* KLaCu2Sb2S6 (Pmn21): r2SCAN+rVV10 computed smallest direct band-gap energy Eg,dir 1.19 eV
* marcasite NaO2: HSE computed smallest direct band-gap energy Eg,dir 2.66 eV